Calculated properties

compound & system & theory & remark & segregation energy relative to a substitutional site in bulk Al$_3$Sc (negative = favorable segregation) [eV] \\
\hline
Ti substituting for Sc at the Σ5 (210)[001] symmetric tilt grain boundary in L12 Al3Sc & substituting on the most compressed Sc site, one solute atom per 1.12 nm² & r2SCAN meta-GGA & not checked against measurements & -0.05 \\